Compound & System & Method & Remark & Result \\
\hline
clean Si(001)-(2×1) & reaction SbH3(g) → SbH2* + H* (dissociative adsorption; SbH2 goes to the Si atom and H to the Ge atom) at the two atoms of one dimer (bare Si and bare Ge), periodic surface cell, 2.36 nm² & transition-state theory on rev-vdW-DF2//r²SCAN+rVV10 & r2SCAN+rVV10 missed its lab check on barriers; a lower path may exist & log10 of the rate constant of crossing the barrier in s⁻¹ (from the adsorbed state, 800 °C) 9.7; log10 of the rate constant of crossing the barrier in s⁻¹ (from the adsorbed state, 1000 °C) 10.1 \\
gaseous RuI(CO)4 & name: tetracarbonyliodoruthenium & ωB97M-V//ωB97X-D3(BJ) & not checked against measurements; probably a little low, as the bonds to iodine come out too short & vertical electron affinity 2.22 eV; anion vertical detachment energy 3.24 eV \\
HexSH adsorbed on hydroxylated monoclinic ZrO2(-111), with 4.5 bridging OH per nm² & coverage 0.75 per nm², intact & r²SCAN+rVV10 & at best metastable, as a reacted form is lower in r2SCAN+rVV10 & net Bader charge on the adsorbate 0.03 e; vacuum level shift on adsorption -0.31 eV \\
the reaction SiH3OH* → SiH2OH* + H* on Si-terminated Mo5Si3(110) & - & RPBE//rev-vdW-DF2 & only an estimate, as no saddle converged & activation barrier from the adsorbed reactant 0.34 eV; energy of the transition state relative to the gas-phase reactant -0.34 eV \\
amorphous indium gallium zinc oxide with an atomic ratio of In:Ga:Zn = 2:1:1 & O atom (of a hydroxyl; neighbours Zn at 2.06 Å (which has 4 O), In at 2.23 Å (5 O), In at 2.42 Å (6 O); H at 0.978 Å; 0.98 Å from the defect) at interstitial H (charge +1; as a hydroxyl; nearest metals Zn at 2.5 Å, In at 2.7 Å, In at 2.8 Å, In at 3.2 Å and In at 3.2 Å) & r2SCAN & not checked against measurements; a learned potential made the glass; without the cell's charged background, about 0.2 eV higher per unit of positive charge; with the core hole its sign may differ & initial-state O 1s binding-energy shift (relative to its element's mean in the defect-free film) 0.97 eV; initial-state O 1s binding-energy shift (relative to the same atom without the defect) 1.10 eV \\
gas-phase reaction Zr(N(CH3)2)4 + cyclo[OSiH2OSiH2] → Zr(OSiH2OSiH2N(CH3)2)(N(CH3)2)3 & second reactant: a molecular model of a siloxane ring of two Si; surface modeled: silica & transition-state theory with Eckart tunneling on r²SCAN-D4//ωB97X-D3(BJ) & not checked against measurements; in ωB97M-V at 300 °C it's limited by collisions, so only an upper bound; overstated, as the saddle lies below the reactants & log10 of the rate constant in cm³ molecule⁻¹ s⁻¹ (100 °C, high-pressure limit) -9.6; log10 of the rate constant in cm³ molecule⁻¹ s⁻¹ (200 °C, high-pressure limit) -9.5; log10 of the rate constant in cm³ molecule⁻¹ s⁻¹ (300 °C, high-pressure limit) -9.5; log10 of the rate constant in cm³ molecule⁻¹ s⁻¹ (400 °C, high-pressure limit) -9.4 \\
bare NiAl (110) substrate & surface Al atom (bonded to 6 Ni and 3 Al, and to Cl and Mo of the adsorbate; 0.1 Å above the adsorbate-free surface's top heavy atom) beside reacted MoOCl4 (split into Cl3MoO (on Al and Ni) and Cl (on Al and Ni)), coverage 1.08 × 10¹⁴ cm⁻² & r²SCAN ΔSCF on r²SCAN+rVV10 geometries & its lab check passed, but had no case like this; its calibration, in a metal, may not carry over; other products may be lower & core-level Al 2p3/2 binding energy (from the Fermi level, calibrated to one measured line) 72.93 eV \\
RuO4 adsorbed on chlorinated monoclinic HfO2(-111), with 2.3 terminal Cl and 6.9 bridging Cl per nm² & coverage 0.76 per nm², intact & HSE06-D3//r²SCAN+rVV10 & not checked against measurements & adsorption energy (negative if bound) -0.47 eV \\
AlF$_{3}$ on the (111) surface of rhodium & - & detailed balance with unit sticking on rev-vdW-DF2 & this method missed its lab check on binding energies & log10 of the desorption rate constant in s⁻¹ (200 °C) 3.2; log10 of the desorption rate constant in s⁻¹ (300 °C) 5.4; log10 of the desorption rate constant in s⁻¹ (400 °C) 6.9 \\
ionizing electron collision that splits a free NBr molecule to give Br + N⁺ + 2e & - & B2GP-PLYP-D3(BJ)//ωB97X-D3(BJ) & not checked against measurements & thermochemical threshold energy at 0 K 16.54 eV \\
low-density a-InGaZnO$_{4}$ model with ρ = 4.75 g·cm⁻³ & O atom (bonded to 2 In and 2 Ga; 3.17 Å from the defect) at an O vacancy holding one H (charge +1; as H on metal; the missing O was bonded to 1 In, 1 Ga and 1 Zn; nearest metals Zn at 1.8 Å, Ga at 2.2 Å, In at 2.2 Å, Ga at 3.2 Å and Zn at 3.7 Å) & r2SCAN & such values missed their lab check; a learned potential made the glass & quadrupole coupling C_Q of ¹⁷O 3.62 MHz; field-gradient asymmetry η 0.16 \\
oxygen interstitial (O_i) in amorphous In-Zn oxide with In:Zn = 5:1 & site forming a peroxide in charge state 0, one O bonded to Zn (1.95 Å) and In (2.36 Å), the other to Zn (2.12 Å) and In (2.15 Å), Fermi level at the CBM, relative to ½O$_{2}$ & r2SCAN & a learned potential made the glass; not checked against measurements, and a related check on crystals missed; one site in one model & formation energy (charge 0) 0.29 eV; formation energy (charge -2) -0.24 eV \\
W(001)/orthorhombic Hf$_{0.5}$Zr$_{0.5}$O$_{2}$/W(001) stack & model's only Hf atom bonded to four O and one W in the orthorhombic Hf0.5Zr0.5O2 in a stack & PBEsol on r²SCAN geometries & atoms' shifts narrowly missed their lab check; one small model of the interface; the shift's zero is unsure by a few tenths of an eV; the frozen core made Hf's shifts 21% too large in test molecules & initial-state Hf 4f binding-energy shift (relative to the mean line 3 to 5.5 Å from the metal in the orthorhombic Hf0.5Zr0.5O2) -0.25 eV \\
P-4m2 phase of Si$_{3}$Ge with bismuth substituted for 2.08% of its silicon atoms (7.5×10²⁰ dopants per cm³) & ordered alloy, periodic array of neutral dopants, site beside 2 Si and 2 Ge, at the undoped r2SCAN lattice, site symmetry mm2, no spin-orbit coupling & HSE06 on r²SCAN geometries & not checked against measurements; another form is close in energy, and other methods may prefer it; the sampled k-points may miss some valleys & Fermi level above the conduction band edge (undoped host with as many electrons in jellium) 0.409 eV \\
cubic ZnTe & Sb substitutional on Te (Sb$_\text{Te}$) & DD-RSH-CAM & spin-orbit coupling matters here, and is left out; not converged with the cell's size; a lower state may be missing; this method missed its lab check & transition level above valence band (0/-1) 0.65 eV; transition level below conduction band (0/-1) 2.16 eV \\
gas-phase ion-pair formation e⁻ + Si(O)HMe → Si(O)H⁺ (rearranged) + CH3⁻ + e⁻ & - & B2GP-PLYP-D3(BJ)//ωB97X-D3(BJ) & not checked against measurements & thermochemical threshold energy at 0 K 9.87 eV \\